Calculations on S on Si's site next to interstitial H in diamond cubic Si in Fd-3m (charge +1, atom: S with 3 Si at 2.33 Å, part of the defect) with r2SCAN ΔSCF (remark: such values missed their lab check, which had only other elements; one k-point can split like atoms by about 0.3 eV; less sure, as charge may have moved towards the hole) yield a S 2p XPS chemical shift vs. S on the Si site (q = 0) of 0.59 eV and a final-state screening term in ΔE_B(S 2p) relative to S_Si(q = 0) of 0.35 eV. With HSE06 ΔSCF on r2SCAN geometries, we obtain for carbon incorporated on the sulfur sublattice neighboring carbon incorporated on the sulfur sublattice in 2H-tungsten disulfide in P6₃/mmc, no. 194 (2H polytype, at the measured lattice, charge 0, atom: S with 3 W at 2.40 Å, 3.2 Å from the defect) (remark: such values missed their lab check, which had only other elements) a S 2p core-level binding energy shift from the defect-free crystal of -0.18 eV. With PBEsol ΔSCF on r2SCAN geometries, we obtain for sulfur incorporated on the oxygen sublattice neighboring an oxygen-site vacancy in low quartz (silica) (charge 0, atom: S with 2 Si at 2.09 to 2.10 Å, part of the defect) (remark: such values missed their lab check, which had only other elements) a S 2p XPS chemical shift vs. S on the O site (q = 0) of -0.14 eV.